Compound & Space group & Theory & Remark & Energy of mixing from Cu2HgSiSe2Te2 and Ag2HgSiSe2Te2 in the Aem2 structure [meV/atom] \\
\hline
CuAgHgSiSe2Te2 & Aem2 & MACE-MPA-0+D3(BJ) (machine-learned potential) & doubtful: the cell and its end members may not have kept one structure & -13.14 \\